DFT results

crystal & space group & case & method & result \\
\hline
Li4Pu3SbS8 & R-3m & - & r²SCAN & size of the spin moment per plutonium atom with spin-orbit interaction included 4.54 Bohr magnetons; total m_s (with SOC) 14.55 μB per formula unit \\
Sc3Sb2S & No. 164 & - & r²SCAN & shear modulus 48.3 GPa; E-modulus 120 GPa; Poisson's ratio σ 0.24; mass density 5.01 g/cm^3; inverse volume compressibility 77.9 GPa; universal elastic anisotropy (A_U) 0.64 \\
HfNb2Zn6 & R-3m & - & r²SCAN & electronic DOS at the Fermi energy 0.35 per eV per atom \\
KAgIrF6 & No. 149 & 193Ir Mössbauer resonance & r²SCAN & δ(Ir) relative to metallic Ir -1.69 mm/s \\